First-principles data

formula, symmetry, case, functional, calculated electronic band gap [eV]
Cd2Mg2SeTe3, P3m1, +3% shear strain between [1-100] and [11-20], TASK, 2.65